Computed values

optB86b-vdW run on SnCaBa (P63/mmc) finished: cell volume per atom = 36 Å³/atom
r2SCAN+rVV10 run on AlZnBa (Pmma) finished: ΔH_f = -0.2 eV per atom
DFT-PBE run on TaNCl2 (Imm2) finished: density ρ = 4.44 g cm⁻³, formation energy with respect to competing phases = 426 meV atom⁻¹, E_coh per atom = 4.90 eV per atom, DOS at E_F = 0.30 per eV per atom
DFT-PBE run on ullmannite-type IrSbSe finished: ΔH_f = -0.4 eV per atom
DFT (r2SCAN) run on L12 Co3Ta (Pm-3m) finished: density ρ = 12.54 g cm⁻³, DOS at E_F = 0.671 per eV per atom; vs observed: density = 12.25 g/cm³ (α, Cu3Au type, X-ray density, metastable phase, X-ray diffraction)
hybrid DFT (HSE06) run on Li3AlS3 (C2) finished: calculated band gap = 4.8 eV
r2SCAN+rVV10 run on CaBiO2I (Cmcm) finished: ΔH_f = -2.0 eV per atom
DFT-PBE run on Ru2Cr2C (P-3m1) finished: magnetic moment per atom = 0.0 μB/atom